First-principles data

| Crystal | Space group | System | Theory | Remark | Equilibrium activation energy Q for diffusion via Ni vacancies in the Ni-rich limit, measured from its lowest-energy site [eV] | Activation energy for Ni-vacancy-mediated diffusion at equilibrium under Al-rich conditions, referenced to the most stable site [eV] |
|---|---|---|---|---|---|---|
| intermetallic Ni2Al3 | P-3m1 | Hf impurity, rich limits from the elemental reference phases or the onset of spontaneous vacancy formation, neglecting secondary compound phases | PBEsol on r2SCAN geometries | the same calculation in r2SCAN missed its lab check; may not be converged with the cell's size; this route is in doubt | 6.63 | 2.49 |